SbAsTe3 (space group No. 12)
functional: strained cells' levels (r²SCAN, without spin-orbit coupling)
electrons' deformation potential: 1.8 eV

Cu2BeSnTe4 (space group No. 82)
functional: strained cells' levels (r²SCAN, without spin-orbit coupling)
electrons' deformation potential: 3.3 eV

ordered Cd0.5Zn0.5Sb2 (space group No. 22), temperature: 600, bands: hse06, carriers: electrons, doping: 19
functional: strained cells' levels (r²SCAN, without spin-orbit coupling)
electrons' deformation potential: 3.3 eV

TlCuO (space group I-4m2), temperature: 900, bands: hse06, carriers: electrons, doping: 19
functional: strained cells' levels (r²SCAN, without spin-orbit coupling)
electrons' deformation potential: 0.8 eV

half-Heusler TiNiSn (space group No. 216)
functional: strained cells' levels (r²SCAN, without spin-orbit coupling)
electrons' deformation potential: 0.5 eV

Mg11SnAs8 (space group No. 164), temperature: 900, bands: hse06, carriers: electrons, doping: 19
functional: strained cells' levels (r²SCAN, without spin-orbit coupling)
electrons' deformation potential: 1.6 eV

Cu3AgSnP10 (space group R3m), temperature: 600, bands: hse06, carriers: electrons, doping: 19
functional: strained cells' levels (r²SCAN, without spin-orbit coupling)
electrons' deformation potential: 2.1 eV

KSnSb (space group No. 160), temperature: 600, bands: hse06, carriers: electrons, doping: 19
functional: strained cells' levels (r²SCAN, without spin-orbit coupling)
electrons' deformation potential: 2.1 eV

RbRaYWO6 (space group F-43m), temperature: 900, bands: hse06, carriers: electrons, doping: 19
functional: strained cells' levels (r²SCAN, without spin-orbit coupling)
electrons' deformation potential: 0.6 eV

LiNbO3-type ZnSnO3, temperature: 300, bands: hse06, carriers: electrons, doping: 19
functional: strained cells' levels (r²SCAN, without spin-orbit coupling)
electrons' deformation potential: 8.1 eV

Cu9Sc5Se12 (space group No. 6)
functional: strained cells' levels (r²SCAN, without spin-orbit coupling)
electrons' deformation potential: 0.9 eV

Cs2VSbO6 (space group No. 62), temperature: 900, bands: hse06, carriers: electrons, doping: 19
functional: strained cells' levels (r²SCAN, without spin-orbit coupling)
electrons' deformation potential: 2.7 eV

Sr3SnI2 (space group No. 12), temperature: 900, bands: hse06, carriers: electrons, doping: 19
functional: strained cells' levels (r²SCAN, without spin-orbit coupling)
electrons' deformation potential: 2.9 eV

Na6LaBi3 (space group No. 166), temperature: 900, bands: hse06, carriers: electrons, doping: 19
functional: strained cells' levels (r²SCAN, without spin-orbit coupling)
electrons' deformation potential: 1.2 eV

CuTeCl5 (space group P4/n)
functional: strained cells' levels (r²SCAN, without spin-orbit coupling)
electrons' deformation potential: 1.7 eV

NaInSb3As (space group No. 62), temperature: 600, bands: hse06, carriers: electrons, doping: 19
functional: strained cells' levels (r²SCAN, without spin-orbit coupling)
electrons' deformation potential: 3.1 eV

InGaTe2 (space group Cm)
functional: strained cells' levels (r²SCAN, without spin-orbit coupling)
electrons' deformation potential: 3.6 eV

MgTe2 (space group No. 58), temperature: 900, bands: hse06, carriers: electrons, doping: 19
functional: strained cells' levels (r²SCAN, without spin-orbit coupling)
electrons' deformation potential: 1.5 eV

BaThP2 (space group R-3m), temperature: 600, bands: hse06, carriers: electrons, doping: 19
functional: strained cells' levels (r²SCAN, without spin-orbit coupling)
electrons' deformation potential: 5.0 eV

GeAsTe (space group No. 52), temperature: 600, bands: hse06, carriers: electrons, doping: 19
functional: strained cells' levels (r²SCAN, without spin-orbit coupling)
electrons' deformation potential: 2.1 eV

Sn2Se3 (space group No. 62), temperature: 600, bands: hse06, carriers: electrons, doping: 19
functional: strained cells' levels (r²SCAN, without spin-orbit coupling)
electrons' deformation potential: 1.6 eV

CaSc2Se4 (space group No. 10)
functional: strained cells' levels (r²SCAN, without spin-orbit coupling)
electrons' deformation potential: 2.5 eV

Ag3Sn2Ge3P6 (space group I-43m), temperature: 900, bands: hse06, carriers: electrons, doping: 19
functional: strained cells' levels (r²SCAN, without spin-orbit coupling)
electrons' deformation potential: 1.9 eV

sulvanite-type Cu3VTe4 (space group P-43m), temperature: 900, bands: hse06, carriers: electrons, doping: 19
functional: strained cells' levels (r²SCAN, without spin-orbit coupling)
electrons' deformation potential: 1.3 eV

CuAgAsP3 (space group No. 14), temperature: 600, bands: hse06, carriers: electrons, doping: 19
functional: strained cells' levels (r²SCAN, without spin-orbit coupling)
electrons' deformation potential: 2.2 eV

PdAsSe (space group No. 60), temperature: 600, bands: hse06, carriers: electrons, doping: 19
functional: strained cells' levels (r²SCAN, without spin-orbit coupling)
electrons' deformation potential: 1.8 eV

RaLa2ZnTe5 (space group I4/mcm), temperature: 900, bands: hse06, carriers: electrons, doping: 19
functional: strained cells' levels (r²SCAN, without spin-orbit coupling)
electrons' deformation potential: 2.0 eV

KAlSb4 (space group Pnma), temperature: 600, bands: hse06, carriers: electrons, doping: 19
functional: strained cells' levels (r²SCAN, without spin-orbit coupling)
electrons' deformation potential: 3.9 eV

ScSiSe3 (space group No. 148), temperature: 300, bands: hse06, carriers: electrons, doping: 19
functional: strained cells' levels (r²SCAN, without spin-orbit coupling)
electrons' deformation potential: 1.1 eV

BaZn2As2 (space group No. 164), temperature: 600, bands: hse06, carriers: electrons, doping: 19
functional: strained cells' levels (r²SCAN, without spin-orbit coupling)
electrons' deformation potential: 5.4 eV

MgZn2P2 (space group No. 164), temperature: 600, bands: hse06, carriers: electrons, doping: 19
functional: strained cells' levels (r²SCAN, without spin-orbit coupling)
electrons' deformation potential: 3.0 eV

CaPb2SnTe4 (space group No. 166), temperature: 900, bands: hse06, carriers: electrons, doping: 19
functional: strained cells' levels (r²SCAN, without spin-orbit coupling)
electrons' deformation potential: 3.7 eV